Calculations on the AgRu–a-HfO2 interface with r²SCAN (remark: a learned potential made the glass) yield a vacuum WF of the gate electrode with the dielectric removed of 4.08 eV and a work of separation W_sep without relaxation of 0.599 J/m².
Calculations on Pt3Ti on amorphous HfO2 with r²SCAN (remark: a learned potential made the glass) yield a vacuum WF of the gate electrode with the dielectric removed of 4.45 eV and a work of separation W_sep without relaxation of 2.20 J/m².
Calculations on MgSc on amorphous HfSiO4 with r²SCAN (remark: a learned potential made the glass) yield a vacuum WF of the gate electrode with the dielectric removed of 3.20 eV and a work of separation W_sep without relaxation of 1.81 J/m².
With r²SCAN, we obtain for the Ir3La–a-ZrO2 interface (remark: a learned potential made the glass) a vacuum WF of the gate electrode with the dielectric removed of 2.68 eV and a work of separation W_sep without relaxation of 3.03 J/m².
Calculations on the Ag3Ti–a-ZrO2 interface with r²SCAN (remark: a learned potential made the glass) yield a vacuum WF of the gate electrode with the dielectric removed of 3.73 eV and a work of separation W_sep without relaxation of 1.87 J/m².
Calculations on the AuMo–a-Al2O3 interface with r²SCAN (remark: a learned potential made the glass) yield a vacuum WF of the gate electrode with the dielectric removed of 4.57 eV and a work of separation W_sep without relaxation of 0.703 J/m².
Calculations on the Pt3Rh–a-HfO2 interface with r²SCAN (remark: a learned potential made the glass) yield a vacuum WF of the gate electrode with the dielectric removed of 5.21 eV and a work of separation W_sep without relaxation of 1.62 J/m².
Calculations on the Ag–a-HfSiO4 interface with r²SCAN (remark: a learned potential made the glass) yield a vacuum WF of the gate electrode with the dielectric removed of 4.00 eV and a work of separation W_sep without relaxation of 0.303 J/m².
Calculations on Ca3Au on amorphous Al2O3 with r²SCAN (remark: a learned potential made the glass) yield a vacuum WF of the gate electrode with the dielectric removed of 2.76 eV.
Calculations on the LaRe–a-HfO2 interface with r²SCAN (remark: a learned potential made the glass) yield a vacuum WF of the gate electrode with the dielectric removed of 2.61 eV and a work of separation W_sep without relaxation of 2.88 J/m².
With r²SCAN, we obtain for the Sr3Pt–a-Al2O3 interface (remark: a learned potential made the glass) a vacuum WF of the gate electrode with the dielectric removed of 2.56 eV.
Calculations on the AlMo–a-HfO2 interface with r²SCAN (remark: a learned potential made the glass) yield a vacuum WF of the gate electrode with the dielectric removed of 4.13 eV and a work of separation W_sep without relaxation of 2.13 J/m².